Computed values

RuV3 in Fm-3m, no. 225 was studied in r²SCAN+SOC, where its density of states within about 0.2 eV of the Fermi level equals 0.551 states/eV per atom and its mean Fermi velocity equals 4.862 10⁵ m/s.

A (10-10)-oriented surface of Cu2IrMg3 in P-3m1, no. 164 (11.4 Å thick film) was studied in HSE06, where its density of states within about 0.2 eV of the Fermi level equals 0.289 states/eV per atom.

Within PBEsol, a (100)-oriented surface of SnZrHf in P4/nmm, no. 129 (10.2 Å thick film) is found to have a density of states within about 0.2 eV of the Fermi level of 1.194 states/eV per atom.

A (100)-oriented surface of Sn2Sc2Mg in P4/mbm, no. 127 (11.1 Å thick film) was studied in r2SCAN, where its density of states within about 0.2 eV of the Fermi level equals 0.550 states/eV per atom.